Relaxed structures from a DFT study of Ag substituting for W at the (112)[1-10] symmetric tilt grain boundary in C11b WSi2

They can include metastable forms and reference structures, such as a clean host or a free molecule. Learned potentials proposed many of the starting structures, and made any amorphous part.

A periodic cell (AgSi54W26), relaxed in r2SCAN:
81
Lattice="9.6348 0 0 0 9.6348 0 4.8174 4.8174 11.7056" pbc="T T T"
Ag 0.002 0.012 0
W 3.244 0.002 0
W 6.391 0.002 -0.001
W 0 3.246 -0.001
W 3.223 3.226 0
W 6.411 3.226 0
W 0 6.393 0.001
W 3.224 6.413 0
W 6.411 6.414 0
Si 4.817 1.62 1.301
Si 1.656 1.657 1.294
Si 7.979 1.658 1.294
Si 1.618 4.82 1.3
Si 4.817 4.821 1.288
Si 8.017 4.82 1.301
Si 1.653 7.984 1.292
Si 4.818 8.019 1.3
Si 7.983 7.984 1.292
Si 3.218 3.22 2.622
Si 6.417 3.22 2.622
Si 9.635 3.216 2.606
Si 3.218 6.42 2.621
Si 6.418 6.42 2.621
Si 9.635 6.422 2.606
Si 3.215 9.636 2.606
Si 6.42 9.636 2.605
Si 9.635 9.636 2.683
W 1.606 1.609 3.892
W 4.817 1.61 3.909
W 8.028 1.609 3.892
W 1.608 4.819 3.909
W 4.817 4.82 3.911
W 8.026 4.82 3.909
W 1.607 8.03 3.893
W 4.818 8.029 3.909
W 8.028 8.03 3.893
Si 3.208 3.21 5.196
Si 6.426 3.21 5.196
Si 9.635 3.217 5.191
Si 3.208 6.429 5.196
Si 6.426 6.429 5.196
Si 9.635 6.422 5.191
Si 3.215 9.637 5.191
Si 6.42 9.637 5.191
Si 9.635 9.637 5.198
Si 4.817 4.819 6.508
Si 8.033 4.819 6.515
Si 11.237 4.82 6.515
Si 4.817 8.035 6.515
Si 8.026 8.028 6.51
Si 11.244 8.028 6.51
Si 4.817 11.239 6.515
Si 8.025 11.246 6.51
Si 11.244 11.246 6.51
W 9.635 3.211 7.796
W 6.424 6.426 7.814
W 9.634 6.428 7.796
W 12.846 6.426 7.813
W 3.209 9.637 7.796
W 6.426 9.637 7.796
W 9.635 9.637 7.794
W 6.424 12.848 7.813
W 12.846 12.848 7.813
Si 4.817 4.819 9.022
Si 8.031 4.819 9.1
Si 11.237 4.819 9.1
Si 4.817 8.034 9.099
Si 8.036 8.038 9.084
Si 11.234 8.038 9.084
Si 4.817 11.24 9.1
Si 8.035 11.237 9.084
Si 11.235 11.238 9.084
Si 9.635 6.437 10.405
Si 6.473 6.476 10.412
Si 12.796 6.475 10.412
Si 6.436 9.637 10.405
Si 9.635 9.637 10.418
Si 12.835 9.638 10.405
Si 6.47 12.801 10.413
Si 9.635 12.836 10.405
Si 12.8 12.802 10.414

A periodic cell (AgSi112W55), relaxed in r2SCAN with the first 20 atoms held:
168
Lattice="9.0838 0 0 4.5419 9.0292 0 0 0 28.2656" pbc="T T T"
W 1.135 0.499 0
W 5.677 0.499 0
W 5.677 5.014 0
W 10.219 5.014 0
Si 3.406 3.992 1.119
Si 7.948 3.992 1.119
Si 7.948 8.506 1.119
Si 12.49 8.506 1.119
Si 5.677 2.716 1.341
Si 10.219 2.716 1.341
Si 5.677 7.231 1.341
Si 10.219 7.231 1.341
Si 5.677 2.716 26.925
Si 10.219 2.716 26.925
Si 5.677 7.231 26.925
Si 10.219 7.231 26.925
Si 3.406 3.992 27.147
Si 7.948 3.992 27.147
Si 7.948 8.506 27.147
Si 12.49 8.506 27.147
W 3.406 1.677 2.205
W 7.948 1.677 2.206
W 3.406 6.193 2.206
W 7.948 6.192 2.206
Si 1.135 0.539 2.756
Si 5.677 0.539 2.756
Si 5.677 5.054 2.755
Si 10.219 5.054 2.755
Si 3.406 3.943 3.549
Si 7.948 8.458 3.549
Si 7.948 3.943 3.55
Si 12.49 8.458 3.55
W 5.677 2.806 4.087
W 10.219 2.806 4.087
W 5.677 7.321 4.088
W 10.219 7.321 4.088
Si 3.406 1.685 4.746
Si 7.948 1.686 4.749
Si 3.406 6.201 4.748
Si 7.948 6.2 4.748
Si 1.135 0.546 5.41
Si 5.677 0.546 5.41
Si 5.677 5.061 5.41
Si 10.218 5.061 5.41
W 3.406 3.947 6.09
W 7.948 3.947 6.092
W 7.948 8.461 6.09
W 12.49 8.462 6.093
Si 5.677 2.825 6.702
Si 10.218 2.824 6.702
Si 5.677 7.34 6.704
Si 10.218 7.34 6.704
Si 3.406 1.683 7.389
Si 7.947 1.689 7.4
Si 3.406 6.203 7.394
Si 7.948 6.202 7.395
W 1.133 0.565 8.009
W 5.678 0.565 8.009
W 5.675 5.083 8.007
W 10.22 5.083 8.007
Si 3.406 3.967 8.689
Si 7.948 3.972 8.695
Si 7.948 8.481 8.693
Si 12.49 8.482 8.698
Si 5.677 2.826 9.344
Si 10.218 2.826 9.344
Si 5.678 7.341 9.352
Si 10.216 7.341 9.352
W 3.406 1.697 10.002
W 7.948 1.703 10.012
W 3.406 6.213 10.024
W 7.948 6.229 10.004
Si 1.132 0.563 10.566
Si 5.68 0.564 10.566
Si 5.685 5.082 10.566
Si 10.21 5.082 10.566
Si 3.406 3.952 11.306
Si 7.948 3.985 11.35
Si 7.948 8.478 11.353
Si 12.489 8.492 11.366
W 5.699 2.823 11.863
W 10.197 2.823 11.862
W 5.682 7.344 11.899
W 10.213 7.344 11.899
Si 3.406 1.755 12.682
Si 3.406 6.35 12.733
Si 7.948 1.784 12.779
Si 7.948 6.306 12.776
Si 1.15 0.534 13.012
Si 5.661 0.534 13.012
Si 5.747 5.042 13.019
Si 10.149 5.042 13.02
Ag 3.407 3.911 14.123
W 7.948 3.98 14.133
W 7.948 8.525 14.133
W 12.49 8.516 14.133
Si 5.746 5.043 15.246
Si 10.152 5.043 15.246
Si 1.152 0.535 15.253
Si 5.661 0.535 15.253
Si 7.948 1.784 15.487
Si 3.406 6.349 15.533
Si 7.948 6.306 15.49
Si 3.406 1.76 15.582
W 5.7 2.824 16.403
W 10.196 2.823 16.404
W 5.683 7.345 16.366
W 10.213 7.345 16.367
Si 7.948 3.986 16.916
Si 7.948 8.479 16.912
Si 12.489 8.492 16.9
Si 3.406 3.953 16.958
Si 1.132 0.564 17.699
Si 5.68 0.564 17.699
Si 5.686 5.083 17.699
Si 10.21 5.083 17.699
W 3.406 6.213 18.242
W 3.406 1.698 18.263
W 7.948 1.703 18.254
W 7.948 6.23 18.262
Si 5.678 2.827 18.922
Si 10.218 2.827 18.922
Si 5.679 7.341 18.913
Si 10.217 7.341 18.913
Si 3.406 3.968 19.576
Si 7.948 3.972 19.571
Si 7.948 8.481 19.573
Si 12.49 8.483 19.568
W 1.134 0.566 20.256
W 5.678 0.566 20.256
W 5.675 5.084 20.259
W 10.221 5.084 20.259
Si 3.406 1.684 20.877
Si 7.948 1.689 20.866
Si 3.406 6.203 20.872
Si 7.948 6.203 20.871
Si 5.677 2.825 21.564
Si 10.218 2.825 21.564
Si 5.677 7.341 21.562
Si 10.219 7.341 21.562
W 3.406 3.947 22.175
W 7.948 3.947 22.173
W 7.948 8.462 22.176
W 12.49 8.462 22.172
Si 1.135 0.546 22.855
Si 5.677 0.546 22.855
Si 5.677 5.061 22.856
Si 10.219 5.061 22.856
Si 3.406 1.685 23.52
Si 7.948 1.686 23.517
Si 3.406 6.201 23.517
Si 7.948 6.2 23.517
W 5.677 2.807 24.178
W 10.219 2.807 24.178
W 5.677 7.321 24.178
W 10.219 7.322 24.177
Si 3.406 3.944 24.717
Si 7.948 3.943 24.716
Si 7.948 8.458 24.717
Si 12.49 8.458 24.716
Si 1.135 0.54 25.51
Si 5.677 0.54 25.51
Si 5.677 5.054 25.51
Si 10.219 5.054 25.51
W 3.406 1.678 26.061
W 7.948 1.677 26.06
W 3.406 6.193 26.06
W 7.948 6.193 26.06

A periodic cell (AgSi112W55), relaxed in r2SCAN with the first 20 atoms held:
168
Lattice="9.0838 0 0 4.5419 9.0292 0 0 0 28.2656" pbc="T T T"
W 1.135 0.499 0
W 5.677 0.499 0
W 5.677 5.014 0
W 10.219 5.014 0
Si 3.406 3.992 1.119
Si 7.948 3.992 1.119
Si 7.948 8.506 1.119
Si 12.49 8.506 1.119
Si 5.677 2.716 1.341
Si 10.219 2.716 1.341
Si 5.677 7.231 1.341
Si 10.219 7.231 1.341
Si 5.677 2.716 26.925
Si 10.219 2.716 26.925
Si 5.677 7.231 26.925
Si 10.219 7.231 26.925
Si 3.406 3.992 27.147
Si 7.948 3.992 27.147
Si 7.948 8.506 27.147
Si 12.49 8.506 27.147
W 3.406 1.676 2.214
W 7.948 1.676 2.214
W 3.407 6.19 2.214
W 7.948 6.19 2.214
Si 1.135 0.538 2.755
Si 5.677 0.538 2.758
Si 5.677 5.053 2.756
Si 10.219 5.055 2.758
Si 3.406 3.942 3.555
Si 7.947 3.942 3.555
Si 7.948 8.455 3.555
Si 12.49 8.455 3.555
W 5.677 2.805 4.103
W 10.219 2.805 4.099
W 5.677 7.32 4.098
W 10.219 7.321 4.101
Si 3.407 1.684 4.753
Si 7.947 1.684 4.753
Si 3.404 6.2 4.756
Si 7.95 6.2 4.756
Si 1.135 0.538 5.411
Si 5.677 0.545 5.421
Si 5.677 5.057 5.415
Si 10.219 5.059 5.419
W 3.405 3.948 6.107
W 7.948 3.948 6.107
W 7.953 8.46 6.108
W 12.484 8.46 6.108
Si 5.677 2.829 6.713
Si 10.218 2.824 6.694
Si 5.677 7.335 6.702
Si 10.218 7.343 6.716
Si 3.407 1.687 7.402
Si 7.946 1.687 7.402
Si 3.408 6.2 7.408
Si 7.945 6.2 7.408
W 1.135 0.556 8.011
W 5.676 0.576 8.046
W 5.677 5.086 8.025
W 10.218 5.073 8.057
Si 3.408 3.966 8.712
Si 7.945 3.966 8.712
Si 7.947 8.482 8.706
Si 12.489 8.482 8.706
Si 10.218 2.78 9.262
Si 5.676 2.837 9.369
Si 5.676 7.329 9.357
Si 10.218 7.365 9.377
W 3.396 1.716 10.028
W 7.957 1.716 10.028
W 3.395 6.212 10.042
W 7.957 6.212 10.042
Si 1.135 0.522 10.537
Si 5.676 0.584 10.593
Si 5.676 5.089 10.574
Si 10.218 5.166 10.568
Si 3.458 3.99 11.401
Si 7.894 3.99 11.4
Si 7.945 8.505 11.383
Si 12.491 8.506 11.383
Ag 10.215 2.717 11.899
W 5.676 2.843 11.916
W 5.677 7.359 11.905
W 10.218 7.361 11.925
Si 3.484 1.804 12.835
Si 7.867 1.803 12.835
Si 3.403 6.319 12.817
Si 7.95 6.319 12.818
Si 5.675 0.515 13.032
Si 10.219 5.022 12.981
Si 5.676 5.059 13.016
Si 1.135 0.442 13.061
W 3.512 4.057 14.143
W 7.841 4.057 14.144
W 7.941 8.55 14.13
W 12.495 8.551 14.129
Si 10.218 5.023 15.224
Si 5.677 0.536 15.276
Si 1.135 0.554 15.286
Si 5.676 5.037 15.271
Si 3.408 1.821 15.491
Si 7.946 1.821 15.492
Si 3.406 6.325 15.481
Si 7.947 6.325 15.481
W 10.218 7.353 16.337
W 5.676 2.833 16.366
W 10.218 2.843 16.359
W 5.676 7.365 16.354
Si 3.411 3.983 16.909
Si 7.941 3.984 16.91
Si 7.945 8.494 16.904
Si 12.491 8.494 16.904
Si 1.135 0.573 17.708
Si 5.676 0.575 17.701
Si 5.676 5.096 17.7
Si 10.218 5.092 17.688
W 3.406 1.714 18.238
W 7.947 1.714 18.238
W 3.404 6.23 18.236
W 7.949 6.23 18.236
Si 5.676 2.833 18.909
Si 10.218 2.833 18.901
Si 5.676 7.348 18.902
Si 10.218 7.346 18.893
Si 3.405 3.974 19.563
Si 7.948 3.974 19.563
Si 7.947 8.487 19.563
Si 12.489 8.487 19.563
W 1.135 0.571 20.247
W 5.677 0.572 20.243
W 5.677 5.087 20.244
W 10.218 5.086 20.241
Si 3.405 1.691 20.859
Si 7.948 1.691 20.859
Si 3.405 6.207 20.857
Si 7.948 6.207 20.858
Si 5.677 2.829 21.554
Si 10.219 2.83 21.552
Si 5.677 7.345 21.554
Si 10.219 7.344 21.552
W 3.406 3.95 22.164
W 7.948 3.95 22.165
W 7.948 8.464 22.165
W 12.489 8.464 22.165
Si 1.135 0.548 22.849
Si 5.677 0.548 22.847
Si 5.677 5.063 22.848
Si 10.219 5.063 22.846
Si 3.406 1.688 23.51
Si 7.948 1.688 23.51
Si 3.406 6.203 23.51
Si 7.948 6.203 23.51
W 5.677 2.808 24.171
W 10.219 2.808 24.17
W 5.677 7.323 24.171
W 10.219 7.323 24.17
Si 3.406 3.944 24.711
Si 7.948 3.944 24.711
Si 7.948 8.459 24.711
Si 12.489 8.459 24.711
Si 1.135 0.542 25.504
Si 5.677 0.541 25.504
Si 5.677 5.056 25.504
Si 10.219 5.056 25.504
W 3.406 1.678 26.056
W 7.948 1.678 26.056
W 3.406 6.192 26.056
W 7.948 6.192 26.056

A slab (AgSi112W55), relaxed in r2SCAN with the first 20 atoms held:
168
Lattice="9.0838 0 0 4.5419 9.0292 0 0 0 40.47" pbc="T T F"
Si 5.676 2.762 17.906
Si 10.218 2.762 17.906
Si 5.676 7.276 17.906
Si 10.218 7.276 17.906
Si 3.405 4.038 18.129
Si 7.947 4.038 18.129
Si 7.947 8.552 18.129
Si 12.489 8.552 18.129
W 1.134 0.542 19.252
W 5.676 0.542 19.252
W 5.676 5.057 19.252
W 10.218 5.057 19.252
Si 3.405 4.036 20.371
Si 7.947 4.036 20.371
Si 7.947 8.551 20.371
Si 12.489 8.551 20.371
Si 5.676 2.761 20.596
Si 10.218 2.761 20.596
Si 5.676 7.275 20.596
Si 10.218 7.275 20.596
Si 3.405 2.214 6.501
Si 7.947 2.214 6.5
Si 3.405 6.728 6.501
Si 7.947 6.728 6.501
W 5.676 2.813 7.374
W 10.218 2.813 7.374
W 5.676 7.328 7.374
W 10.218 7.328 7.374
Si 3.405 4.011 7.985
Si 7.947 4.011 7.985
Si 7.947 8.525 7.985
Si 12.489 8.525 7.985
Si 1.134 0.601 8.484
Si 5.676 0.601 8.484
Si 5.676 5.116 8.484
Si 10.218 5.116 8.484
W 3.405 1.74 9.261
W 7.947 1.74 9.261
W 3.405 6.255 9.261
W 7.947 6.255 9.261
Si 5.676 2.853 9.885
Si 10.218 2.853 9.885
Si 5.676 7.368 9.885
Si 10.218 7.368 9.885
Si 3.405 3.996 10.536
Si 7.947 3.996 10.536
Si 7.947 8.511 10.536
Si 12.489 8.511 10.536
W 1.135 0.605 11.209
W 5.676 0.605 11.209
W 5.676 5.12 11.209
W 10.218 5.12 11.209
Si 3.405 1.729 11.84
Si 7.947 1.729 11.84
Si 3.405 6.243 11.84
Si 7.947 6.243 11.84
Si 5.676 2.862 12.528
Si 10.218 2.862 12.528
Si 5.676 7.377 12.528
Si 10.218 7.377 12.528
W 3.405 3.992 13.15
W 7.947 3.992 13.15
W 7.947 8.507 13.15
W 12.489 8.507 13.15
Si 1.134 0.593 13.814
Si 5.676 0.593 13.814
Si 5.676 5.108 13.813
Si 10.218 5.108 13.813
Si 3.405 1.728 14.492
Si 7.947 1.728 14.492
Si 3.405 6.243 14.491
Si 7.947 6.243 14.491
W 5.676 2.853 15.15
W 10.218 2.853 15.15
W 5.676 7.368 15.15
W 10.218 7.368 15.15
Si 3.405 3.989 15.691
Si 7.947 3.989 15.691
Si 7.947 8.504 15.692
Si 12.489 8.504 15.691
Si 1.134 0.586 16.48
Si 5.676 0.586 16.48
Si 5.676 5.101 16.48
Si 10.218 5.101 16.48
W 3.405 1.722 17.04
W 7.947 1.722 17.04
W 3.405 6.237 17.039
W 7.947 6.237 17.039
W 3.405 1.721 21.463
W 7.947 1.721 21.465
W 3.405 6.236 21.465
W 7.947 6.236 21.465
Si 1.134 0.584 22.018
Si 5.676 0.584 22.018
Si 5.676 5.099 22.018
Si 10.218 5.099 22.018
Si 3.405 3.987 22.808
Si 7.947 3.986 22.809
Si 7.947 8.501 22.808
Si 12.489 8.501 22.81
W 5.676 2.851 23.353
W 10.217 2.851 23.353
W 5.677 7.365 23.353
W 10.217 7.365 23.353
Si 3.405 1.728 24.007
Si 7.947 1.728 24.012
Si 3.405 6.245 24.013
Si 7.947 6.243 24.01
Si 1.133 0.59 24.685
Si 5.677 0.59 24.685
Si 5.676 5.106 24.684
Si 10.217 5.106 24.684
W 3.405 3.992 25.352
W 7.946 3.99 25.358
W 7.947 8.504 25.353
W 12.488 8.504 25.356
Si 5.676 2.868 25.974
Si 10.217 2.868 25.974
Si 5.674 7.385 25.978
Si 10.219 7.385 25.978
Si 3.405 1.725 26.647
Si 7.946 1.73 26.666
Si 3.404 6.248 26.665
Si 7.946 6.243 26.655
W 1.126 0.609 27.293
W 5.684 0.609 27.294
W 5.674 5.128 27.296
W 10.219 5.128 27.295
Si 3.405 4.005 27.939
Si 7.947 8.513 27.949
Si 7.947 4.002 27.956
Si 12.489 8.523 27.966
Si 5.673 2.863 28.619
Si 10.22 2.863 28.619
Si 5.676 7.38 28.626
Si 10.216 7.38 28.626
W 3.405 1.727 29.224
W 7.947 1.755 29.284
W 3.405 6.259 29.291
W 7.947 6.251 29.253
Si 1.13 0.62 29.941
Si 5.679 0.62 29.941
Si 5.676 5.146 29.941
Si 10.218 5.146 29.941
Si 3.405 3.973 30.485
Si 7.947 3.992 30.587
Si 7.946 8.487 30.572
Si 12.489 8.534 30.607
W 5.62 2.883 31.212
W 10.274 2.883 31.211
W 5.668 7.393 31.21
W 10.226 7.393 31.21
Si 3.405 1.653 31.811
Si 7.947 1.779 31.995
Si 3.405 6.337 32.009
Si 7.947 6.286 31.958
Si 5.749 5.149 32.514
Si 10.147 5.149 32.514
Si 1.15 0.697 32.575
Si 5.661 0.697 32.574
Ag 3.406 3.953 33.115
W 7.947 3.999 33.079
W 7.947 8.471 33.086
W 12.489 8.533 33.107
Si 5.748 3.155 33.924
Si 10.147 3.155 33.923
Si 5.673 7.831 33.946
Si 10.221 7.83 33.945

A slab (AgSi112W55), relaxed in r2SCAN with the first 20 atoms held:
168
Lattice="9.0838 0 0 4.5419 9.0292 0 0 0 40.47" pbc="T T F"
Si 5.676 2.762 17.906
Si 10.218 2.762 17.906
Si 5.676 7.276 17.906
Si 10.218 7.276 17.906
Si 3.405 4.038 18.129
Si 7.947 4.038 18.129
Si 7.947 8.552 18.129
Si 12.489 8.552 18.129
W 1.134 0.542 19.252
W 5.676 0.542 19.252
W 5.676 5.057 19.252
W 10.218 5.057 19.252
Si 3.405 4.036 20.371
Si 7.947 4.036 20.371
Si 7.947 8.551 20.371
Si 12.489 8.551 20.371
Si 5.676 2.761 20.596
Si 10.218 2.761 20.596
Si 5.676 7.275 20.596
Si 10.218 7.275 20.596
Si 3.405 2.213 6.5
Si 7.947 2.213 6.5
Si 3.405 6.728 6.5
Si 7.947 6.728 6.5
W 5.676 2.813 7.373
W 10.218 2.813 7.373
W 5.676 7.328 7.373
W 10.218 7.328 7.373
Si 3.405 4.011 7.985
Si 7.947 4.011 7.985
Si 7.947 8.525 7.985
Si 12.489 8.525 7.985
Si 1.134 0.601 8.484
Si 5.676 0.601 8.484
Si 5.676 5.115 8.484
Si 10.218 5.115 8.484
W 3.405 1.74 9.261
W 7.947 1.74 9.261
W 3.405 6.254 9.261
W 7.947 6.254 9.261
Si 5.676 2.853 9.884
Si 10.218 2.853 9.884
Si 5.676 7.367 9.884
Si 10.218 7.367 9.884
Si 3.405 3.996 10.536
Si 7.947 3.996 10.536
Si 7.947 8.511 10.536
Si 12.489 8.511 10.536
W 1.134 0.605 11.209
W 5.676 0.605 11.209
W 5.676 5.119 11.209
W 10.218 5.119 11.209
Si 3.405 1.729 11.84
Si 7.947 1.729 11.84
Si 3.405 6.243 11.84
Si 7.947 6.243 11.84
Si 5.676 2.862 12.527
Si 10.218 2.862 12.527
Si 5.676 7.376 12.528
Si 10.218 7.376 12.528
W 3.405 3.992 13.15
W 7.947 3.992 13.15
W 7.947 8.507 13.15
W 12.489 8.507 13.15
Si 1.134 0.593 13.814
Si 5.676 0.593 13.814
Si 5.676 5.108 13.814
Si 10.218 5.108 13.814
Si 3.405 1.728 14.492
Si 7.947 1.728 14.491
Si 3.405 6.243 14.491
Si 7.947 6.243 14.491
W 5.676 2.853 15.15
W 10.218 2.853 15.15
W 5.676 7.368 15.15
W 10.218 7.368 15.15
Si 3.405 3.989 15.692
Si 7.947 3.989 15.692
Si 7.947 8.503 15.692
Si 12.489 8.503 15.692
Si 1.134 0.586 16.48
Si 5.676 0.586 16.48
Si 5.676 5.101 16.48
Si 10.218 5.101 16.48
W 3.405 1.722 17.039
W 7.947 1.722 17.039
W 3.405 6.237 17.039
W 7.947 6.237 17.039
W 3.405 1.721 21.462
W 7.947 1.721 21.463
W 3.405 6.236 21.465
W 7.947 6.236 21.463
Si 1.134 0.584 22.018
Si 5.676 0.584 22.018
Si 5.676 5.099 22.018
Si 10.218 5.099 22.018
Si 3.405 3.988 22.81
Si 7.947 3.986 22.808
Si 7.947 8.501 22.808
Si 12.489 8.501 22.809
W 5.676 2.85 23.351
W 10.218 2.851 23.35
W 5.676 7.365 23.35
W 10.217 7.365 23.35
Si 3.405 1.729 24.008
Si 7.947 1.729 24.012
Si 3.405 6.245 24.014
Si 7.947 6.243 24.01
Si 1.133 0.591 24.683
Si 5.676 0.591 24.683
Si 5.676 5.106 24.683
Si 10.217 5.106 24.683
W 3.405 3.992 25.354
W 7.947 3.991 25.354
W 7.947 8.504 25.351
W 12.489 8.504 25.355
Si 5.675 2.868 25.974
Si 10.219 2.868 25.974
Si 5.674 7.384 25.977
Si 10.219 7.384 25.977
Si 3.405 1.73 26.652
Si 7.947 1.733 26.665
Si 3.405 6.241 26.666
Si 7.947 6.245 26.656
W 1.124 0.606 27.286
W 5.686 0.606 27.286
W 5.674 5.128 27.29
W 10.219 5.128 27.29
Si 3.405 4.007 27.984
Si 7.947 4.001 27.957
Si 7.947 8.518 27.955
Si 12.489 8.518 27.965
Si 5.666 2.864 28.613
Si 10.227 2.864 28.613
Si 5.678 7.378 28.624
Si 10.215 7.378 28.624
W 3.405 1.727 29.218
W 7.947 1.752 29.274
W 3.405 6.256 29.303
W 7.947 6.255 29.252
Si 1.135 0.612 29.917
Si 5.675 0.612 29.918
Si 5.681 5.136 29.92
Si 10.213 5.136 29.92
Si 7.947 4.002 30.593
Si 7.946 8.509 30.584
Si 12.488 8.515 30.604
Si 3.405 3.992 30.665
W 5.647 2.873 31.189
W 10.246 2.872 31.188
W 5.672 7.387 31.2
W 10.222 7.388 31.199
Si 3.405 1.749 31.852
Si 7.947 1.761 31.991
Si 3.405 6.271 32.035
Si 7.947 6.274 31.983
Si 1.147 0.669 32.491
Si 5.663 0.669 32.492
Si 5.653 5.117 32.461
Si 10.247 5.115 32.459
W 7.949 3.973 33.086
W 7.947 8.513 33.083
W 12.489 8.506 33.096
Si 5.733 3.197 33.879
Si 10.164 3.197 33.879
Si 5.683 7.896 33.963
Si 10.211 7.898 33.964
Ag 3.406 2.605 34.495
